Calculated properties

formula & system & method & remark & result \\
\hline
CH3* on acac-precovered CoSi(100) (mixed Co–Si termination, 2.6 acac ligands/nm²) & 1.56 nm² cell, acac: acetylacetonate & rev-vdW-DF2 & this method missed its lab check on clean surfaces & adsorption energy (negative values indicate binding) -1.60 eV \\
Rh(CH2CHCH2)3(ads) on H-precovered Rh(111) with an H areal density of 5.1 × 10^14 cm⁻² & 1.57 nm² cell & rev-vdW-DF2 & this method missed its lab check on clean surfaces & adsorption energy (negative values indicate binding) -1.74 eV \\
SF6 adsorption on fluorinated bixbyite Y2O3(111), bridging F coverage 3.1 nm⁻² & coverage 0.52 per nm², intact & r²SCAN+rVV10 & not checked against measurements & E_ads (negative for stable adsorption) -0.50 eV \\
CO adsorbed on Ir(111) precovered with 7.8 CO per nm² & 1.03 nm² cell & RPBE//rev-vdW-DF2 & the same calculation in rev-vdW-DF2 missed its lab check on clean surfaces; the layer rearranges into a higher form than its reference, and a lower one may exist & adsorption energy (negative values indicate binding) -0.95 eV; change in E_ads with respect to the pristine surface (positive = less strongly bound) 0.84 eV \\